DFT results

NH₂ on the bare IrO₂(110) surface, molecularly adsorbed at 0.83 per nm² by rev-vdW-DF2 (remark: the thin slab distorts) → shortest bond from adsorbate N to surface Ir 1.90 Å
perovskite BaTiO3 with 1 Na for Ba and 1 Nb for Ti in 8 formula units, one quasi-random cell, stress-free, space group R3m, pseudocubic axes a ≤ b ≤ c by LDA (remark: the same calculation in PBEsol on the r2SCAN+rVV10 structure missed its lab check) → optical permittivity along a 6.14, optical permittivity along b 6.14, optical permittivity along c 6.14
a-Ga-Zn-O (cation ratio Ga:Zn = 5:1), O atom (bonded to 2 Ga and 1 Zn; 3.30 Å from the defect) at an O vacancy (charge +2; the missing O was bonded to 3 Ga; nearest metals Ga at 2.0 Å, Ga at 2.2 Å, Ga at 2.2 Å, Ga at 3.1 Å and Ga at 3.6 Å) by r2SCAN (remark: not checked against measurements; a learned potential made the glass; without the cell's charged background, about 0.2 eV higher per unit of positive charge; with the core hole its sign may differ) → initial-state O 1s binding-energy shift (relative to its element's mean in the defect-free film) -0.28 eV, initial-state O 1s binding-energy shift (relative to the same atom without the defect) 0.25 eV
a 3-layer stack of α-In2Se3-type In2S3 (fourfold side down) in AbBcA BaAcB AbBcA stacking, sites lettered from the bottom, anions in capitals by rev-vdW-DF2 with spin-orbit coupling (remark: not checked against measurements; rough, as the gap is nearly or fully closed) → mean electrostatic potential at layer 2's atoms minus layer 1's (from the bottom) -742.9 mV, mean electrostatic potential at layer 3's atoms minus layer 2's (from the bottom) -713.9 mV